Simulation summary

N vacancy with added 2 H near the interface of SiO2 on GaN(1-100), d_int = 0.5 Å (in GaN, from interface #1) by HISS (remark: one site in one model; shallow levels aren't counted; the passivant doesn't stay bonded at the defect; the defect moves or rebonds away from this site; includes a wider rearrangement of the stack) -> energetically favoured charge state with E_F at the top of the GaN valence band 3 e, thermodynamically stable charge state at E_F = E_CBM in GaN -1 e